Simulation summary

* L12 MnNi3 (Pm-3m): r2SCAN+rVV10 net magnetization 1.38 μB/atom [measured: saturation moment per atom 1.015 μB (ordered, annealed 3 weeks at 470 C, extrapolated to infinite field and 0 K, specific magnetization)]